Computed values

TiHgO₃ in R3̄c, No. 167 was studied in r2SCAN+rVV10, where its shear elastic modulus equals 89 GPa and its Young's modulus equals 233 GPa.
MoO3 in Pmc21 was studied in r2SCAN+U, where its shear elastic modulus equals 42 GPa and its Young's modulus equals 88 GPa.
Fe2Pd in Immm was studied in r2SCAN, where its shear elastic modulus equals 41 GPa and its Young's modulus equals 115 GPa.
H-phase AlTi₂C was studied in r2SCAN, where its shear elastic modulus equals 123 GPa and its Young's modulus equals 289 GPa. Experiment gives AlTi2C (P63/mmc) a shear modulus of 116 GPa (ceramic) and a Young's modulus of 277 GPa (MAX phase).